formula, space group, system, functional, remark, result, observed
Cu(111) (clean surface), -, "inhibitor layer of butylamine (bound by BuNH2 → C4H10N* + ½ H2), 1.48 nm² cell", r2SCAN+rVV10, this method missed its lab check on layers' densities and losses; the full layer is unfavourable at 200 °C and 100 Pa, reaction energy per added molecule (from 5.4 to 6.1 per nm²) -0.01 eV; reaction energy per added molecule (from 6.1 to 6.7 per nm²) 2.13 eV, -
Si(111)-Cl surface with 3.5 nm⁻² of additional adsorbed Cl on top of one Cl per top Si atom, -, "reaction HCl(g) → Cl(surface) + 1/2 H2(g), 1.15 nm² cell", r2SCAN+rVV10, "this method missed its lab check on metals; a rebuilt layer, which a real surface needn't reach", mean reaction energy (from zero up to this coverage) 0.14 eV, -
BPSG with an atomic ratio B:P:Si = 3:2:14 (modeled as Si28B6P4O75), -, "one HF molecule, at one cell's lowest site, centred 2.58 Å from the nearest atom of the undisturbed glass, closest contact H to O 1.56 Å", PBE0-D3(BJ) on r2SCAN+rVV10 geometries, "not checked against measurements; the glass is a bond-switching model; for the intact gas, which may also react with the glass", "solution energy (from the free gas, negative if bound) -0.78 eV", -
H interstitial in 2:2:1 (In:Ga:Zn) amorphous In-Ga-Zn oxide, -, -, HISS, "a learned potential made the glass; not checked against measurements; some of its traps are shallow in r2SCAN, and may ionise in a larger cell", "standard deviation over samples of the transition level (+1/-1, between each charge's most stable site) 0.21 eV", -
excess Ta atom in non-crystalline Ti42Si8N50, -, "relaxed from the largest voids, mean over sites", r²SCAN, this method missed its lab check; a learned potential made the glass; single hops understate the barrier to diffusion, barrier of the easiest single hop 1.91 eV; solution energy at the easiest hop's saddle (against bulk Ta) 1.73 eV, -
oxygen vacancy in TiN(001)/m-HfO2(010)/TiN(001) stack (+7.5 O/nm²), -, "4.1 Å from the electrode's outer plane at interface 1, in the monoclinic HfO2, at a site bonded to 3 Hf, 9.4×10¹³ per cm²", LAK, one site in one model; the defect moves or rebonds away from this site; includes another atom's leaving its site; only metastable here, number of Bader electrons that the electrode gains from the defect 1.04, -
CuAu-I ordered InGaAs2, P-4m2, "vacancy of As next to interstitial H, In and Ga in alternate (001) planes (the real alloy is mostly random), charge 0, atom: Ga with 1 H at 1.57 Å and 3 As at 2.46 Å, 1.6 Å from the defect", HSE06 ΔSCF on r2SCAN geometries, "such values missed their lab check, which had only other elements; one k-point can split like atoms by about 0.3 eV", core-level Ga 2p binding-energy shift (relative to the perfect crystal) -0.41 eV, -
aqueous-phase [TiF(H2O)5]3+, -, "octahedral, singlet", ωB97M-V/SMD//B3LYP-D4 with 12 explicit outer waters, -, total intrinsic atomic orbital charge on the outer waters 1.17 e, -
"HNEt2 adsorbed on Si0.5Ge0.5(100)-(2×1), with one H on each dimer atom", -, "coverage 0.82 per nm², intact", rev-vdW-DF2//r2SCAN+rVV10, not checked against measurements; one random arrangement of the alloy, adsorption energy (negative if bound) -0.37 eV, -
acetic acid on clean Ru(0001), -, "coverage 0.99 per nm², intact", r2SCAN+rVV10, -, deformation energy of the surface 0.05 eV; deformation energy of the adsorbate 0.13 eV; interaction energy of the deformed adsorbate and surface -1.29 eV; nonlocal dispersion term of the adsorption energy -0.30 eV, -
gas-phase insertion TiCpCl3 + SiH2 → Ti(SiH2Cl)CpCl2, -, -, ωB97X-D3(BJ), -, "Ti-Cl distance (broken bond, in the product) 3.80 Å; Ti-Cl Mayer bond order (broken bond, in the product) 0.03; Ti-Si distance (new bond in the product) 2.50 Å; Ti-Si Mayer bond order (new bond in the product) 0.89; Si-Cl distance (new bond in the product) 2.08 Å; Si-Cl Mayer bond order (new bond in the product) 1.06", -
VC, "Fm-3m, cubic", -, r²SCAN, "run without spin, though r2SCAN would give the crystal moments", lattice constant a 4.147 Å, a = 4.18 Å (NaCl type)
a free-standing (210) film of 5 cation layers cut from antipolar orthorhombic (Pbca) HfO2, -, "indexed on a 10.0 × 5.2 × 5.0 Å cell, bare", one-shot HSE06 on r2SCAN+rVV10 orbitals and geometries, not checked against measurements; the k-mesh can miss a band edge, ionisation energy (face with the higher vacuum level) 6.29 eV; ionisation energy (face with the lower vacuum level) 6.20 eV; electron affinity (face with the higher vacuum level) 1.55 eV; electron affinity (face with the lower vacuum level) 1.46 eV; calculated band gap (counting any surface states) 4.75 eV, -
gas-phase reaction AlMe2(NC4H8) → AlMe2 + NC4H8, -, NC4H8: pyrrolidino, PBE0-D3(BJ), not checked against measurements, bond dissociation enthalpy at 298 K 368.4 kJ/mol; reaction entropy at 298 K and 1 bar 175 J/(mol K), -
transition state of the gas-phase oxidative addition Rh(acac)(CO) + CH4 → RhH(acac)(CH3)(CO), -, "singlet path, step 2 of 2; acac: acetylacetonate", ωB97X-D3(BJ), -, magnitude of the imaginary frequency 617 cm-1; total Hirshfeld charge on the first reactant's atoms 0.05 e, -
P21/c monoclinic phase of Hf0.5Zr0.5O2 with In dopants at 18.8% of cation sites and charge-neutralizing O vacancies at 4.69% of sites, -, "stress-free, one quasi-random Hf13Zr13In6O61 cell", DFT-LDA, not checked against measurements; the polar phase is strongly distorted; a more distorted form of the stress-free polar phase is lower, energy relative to the polar Pca21 phase -42.1 meV per formula unit, -
gaseous TaCl(OEt), -, name: chloro(ethoxo)tantalum, CCSD(T)//ωB97X-D3(BJ), not checked against measurements; a ground state's spin is unsure, vertical ionization energy 7.36 eV; adiabatic ionization energy 7.17 eV; vertical electron affinity 0.82 eV; adiabatic electron affinity 0.91 eV; anion vertical detachment energy 1.21 eV, -
non-crystalline SiO2 with 4.1 surface OH groups per square nanometer, -, "reaction O-H* + Ru(C6H6)(chd) → O-Ru(C6H6)(chd·H)* (Ru(C6H6)(chd) = (benzene)(1,3-cyclohexadiene)ruthenium) at a full inhibitor layer of bis(dimethylamino)dimethylsilane (bound by SiMe2(NMe2)2 + H* → SiC4H12N* + C2H7N; 2.1 per nm²), less one molecule per cell,, 1.45 nm² cell", optB88-vdW//r2SCAN+rVV10, "not checked against measurements; from a constrained structure, not a true saddle; one patch of a glass that a learned potential made; the reference layer relaxed to a lower form; the slab has a lower form", "transition-state energy (relative to the separated reactants) 0.88 eV; activation barrier (from the adsorbed state) 1.98 eV; shift of the transition-state energy by the inhibitor (inhibited less uninhibited surface, each at its best site) 1.41 eV", -
Ni, "Fm-3m, cubic", "N_{i} diffusion, ferromagnetic", r2SCAN + harmonic transition-state theory on rescaled RPBE geometries and vibrations, the same calculation in RPBE missed its lab check on diffusivities; this functional tends to overestimate metals' moments, log10 of the diffusivity in m²/s (100 °C) -24.0; log10 of the diffusivity in m²/s (400 °C) -16.1; log10 of the diffusivity in m²/s (800 °C) -12.4; activation energy of diffusion (Arrhenius slope at 400 °C) 1.32 eV; log10 of the diffusion prefactor D0 in m²/s (400 °C) -6.2, -
zinc-blende GaAs, F-43m, "B on As's site, charge 0, atom: As with 4 Ga at 2.40 to 2.49 Å, 4.4 Å from the defect", r2SCAN ΔSCF, such values missed their lab check; one k-point can split like atoms by about 0.3 eV, core-level As 3d binding-energy shift (relative to the perfect crystal) 0.20 eV; initial-state part of the As 3d shift (relative to the perfect crystal) 0.23 eV; final-state (screening) part of the As 3d shift (relative to the perfect crystal) -0.03 eV, -
the gas-phase dissociative electron attachment e⁻ + AsI3 → AsI2⁻ + I, -, -, CCSD(T)//ωB97X-D3(BJ), not checked against measurements; a ground state's spin is unsure, thermochemical threshold energy at 0 K -0.34 eV, -
OsO2, "Pa-3, cubic", r2SCAN structure, r2SCAN + Boltzmann transport with a constant mean free path, this method missed its lab check, apparent carrier density from the size of the mean Hall coefficient at 295 K 1.08 ×10²² cm⁻³; Hall mobility at 295 K per nm of mean free path 3.90 cm²/(V s), -
"TiN(111) surface with a full O monolayer at bulk-continuation N sites, one in three O present as O-H", -, "reaction O-H* + Mo(NMe2)4 → O-Mo(NMe2)3* + HNMe2 (Mo(NMe2)4 = tetrakis(dimethylamido)molybdenum), 0.93 nm² cell, gas at 10 Pa", transition-state theory on optB88-vdW//r2SCAN+rVV10, "r2SCAN+rVV10 missed its lab check on sticking probabilities; a lower, reacted state exists; from a constrained structure, not a true saddle; with estimated vibrations", Arrhenius activation energy of the reaction from the adsorbed state (250 °C) 0.11 eV; log10 of the rate constant of the reaction from the adsorbed state in s⁻¹ (250 °C) 8.8; log10 of the reaction probability per collision (250 °C) 0.0, -
reaction of Si(NH2)2(OH)-NHSiH3 (SiN cluster model) with liquid water to break the Si-N bond, -, "3 further explicit waters, in pure water, associative path", ωB97M-V/C-PCM//B3LYP-D4, this method missed its lab check; ωB97M-V's Si-N barriers are far below those from measured etch rates, "Gibbs energy barrier at 25 °C (largest rise from the reactants or any minimum reached first) 70.3 kJ/mol; log10 of the Eyring rate per bond in s⁻¹ (25 °C, in pure water) 0.5", -
InAs (F-43m) with S replacing 3.7% of the As atoms (6.6×10²⁰ cm⁻³), -, "periodic array of neutral dopants, at the undoped r2SCAN+rVV10 lattice, no spin-orbit coupling", HSE06 on r2SCAN geometries, not checked against measurements, number of free electrons per dopant 1; calculated band gap of the undoped host 0.394 eV, -
solid Er(phen)(acac)3, -, "molecular crystal, space group P21/c, 4 formula units per primitive cell", rev-vdW-DF2, this method missed its lab check on differences between like compounds; this functional's sublimation energies depend on the pseudopotentials, static sublimation energy (no vibrations) 192.6 kJ/mol; sublimation enthalpy at 298 K (estimated as the static energy minus 2RT) 187.6 kJ/mol; energy to separate the crystal into unrelaxed molecules 206.3 kJ/mol; energy change of a free molecule on relaxing from its shape in the crystal -13.7 kJ/mol, -
gas-phase reaction Nb((CH3)3CN)(N(CH3)2)3 → Nb((CH3)3CN)(N(CH3)2)2 + N(CH3)2, -, -, PBE0-D3(BJ), not checked against measurements, reaction enthalpy at 298 K 334.6 kJ/mol; reaction entropy at 298 K and 1 bar 197 J/(mol K), -
decomposition of adsorbed SiFN(CH3)2 to adsorbed SiN(CH3)2 and adsorbed F on the silicon-terminated (10-11) face of hexagonal MoSi2, -, -, harmonic transition-state theory on rev-vdW-DF2, this method missed its lab check on barriers, "log10 of the forward rate constant in s⁻¹ (200 °C) 5.3; log10 of the forward rate constant in s⁻¹ (300 °C) 6.8; log10 of the forward rate constant in s⁻¹ (400 °C) 7.9; log10 of the backward rate constant in s⁻¹ (300 °C, per site at unit coverages) 6.4", -
amorphous In-Ga-Zn oxide (In:Ga:Zn = 1:1:2), -, "O atom (bonded to 1 Ga and 2 Zn; 3.55 Å from the defect) at an O vacancy holding one H (charge -1; as H on metal; the missing O was bonded to 1 In and 2 Zn; nearest metals Zn at 1.6 Å, Zn at 1.9 Å, In at 2.0 Å, Zn at 3.0 Å and Zn at 3.1 Å)", r²SCAN, "such values missed their lab check; a learned potential made the glass; it may ionize in a larger cell; metals trap two of the electrons, and in HSE06 such forms are almost never as stable as charge +1; the sign means little, as η is near 1", quadrupole coupling C_Q of ¹⁷O -4.19 MHz; field-gradient asymmetry η 0.95, -
"TiF4 + SiF2 → Ti(SiF3)F3 (insertion, gas phase)", -, -, PW6B95-D3(BJ) on a saddle from the learned potential OrbMol-v2, not checked against measurements; DFT didn't confirm this saddle, transition-state electronic energy relative to the separated reactants (singlet path) 3.8 kJ/mol, -
alpha-As2Te3, C2/m, "interstitial C, in the growth that favours it most, with chemical potentials relative to the elements of 0 eV for C", r2SCAN+rVV10 with HSE06 band edges, a lower state may be missing; not checked against measurements, formation energy with Fermi level at valence band top (charge +4) 2.62 eV; formation energy with Fermi level at valence band top (charge +3) 2.87 eV; formation energy with Fermi level at valence band top (charge +2) 2.80 eV; formation energy with Fermi level at valence band top (charge +1) 3.10 eV; formation energy with Fermi level at valence band top (charge 0) 3.70 eV; formation energy with Fermi level in mid gap 3.48 eV, -
elementary step Ir(CH2CCH2)(CO)3* + * → Ir(CO)3* + CH2CCH2* on Ir(211), -, -, harmonic transition-state theory on r2SCAN+rVV10//rev-vdW-DF2, the same calculation in rev-vdW-DF2 missed its lab check on barriers, "log10 of the forward rate constant in s⁻¹ (200 °C) 8.8; log10 of the forward rate constant in s⁻¹ (300 °C) 9.5; log10 of the forward rate constant in s⁻¹ (400 °C) 10.0; log10 of the backward rate constant in s⁻¹ (300 °C, per site at unit coverages) -2.1", -